Simulation summary

| Formula | System | Method | Remark | Segregation energy from the same sort of site in bulk CoSi₂ (negative if bound) at the most stable site [eV] |
|---|---|---|---|---|
| P_Si substitutional defect at the Σ9 (221)/[11̄0] symmetric tilt GB in fluorite CoSi₂ | solute coverage of 0.79 nm⁻² | DFT-PBEsol | not checked against measurements | -0.30 |